When TiSiC2 [Pmm2, no. 25] (same cell size and shape as PbSiC2) is calculated with GGA-PBEsol, the density of states within about 0.2 eV of the Fermi level is 0.674 states/eV per atom and the mean Fermi velocity is 2.832 10⁵ m/s.
When a sheet of NbSeTe (+2% biaxial strain in its plane) is calculated with GGA-PBE, the density of states within about 0.2 eV of the Fermi level is 0.964 states/eV per atom.
When Pd2Au3In2Si3 [P2/m, no. 10] is calculated with GGA-PBEsol (remark: doubtful), the density of states within about 0.2 eV of the Fermi level is 0.337 states/eV per atom.
When PtNiSi [F-43m, no. 216] is calculated with rSCAN, the density of states within about 0.2 eV of the Fermi level is 0.572 states/eV per atom and the mean Fermi velocity is 7.110 10⁵ m/s.